Q: What does r2SCAN meta-GGA give for tetragonal Ti5Rh3 (P4/mmm)?
A: The DOS(EF) is 0.68 per eV per atom.

Q: What does r2SCAN meta-GGA give for cubic ScCrZn4 (F-43m)?
A: The DOS(EF) is 0.22 per eV per atom.

Task: estimate the r2SCAN meta-GGA result for cubic MgTaMn4 (F-43m).
Answer: DOS(EF) 0.52 per eV per atom

Task: estimate the r2SCAN meta-GGA result for monoclinic Ba5Ag2 (C2/c).
Answer: DOS(EF) 1.01 per eV per atom